Benchmark for ZrFe4Al8 (I4/mmm)

Lattice constant a
- measured: 8.631 Å
- calculated, PBE: 8.587 Å
- calculated, PBEsol: 8.51 Å

Lattice constant c
- measured: 5.015 Å
- calculated, PBE: 4.98 Å
- calculated, PBEsol: 4.932 Å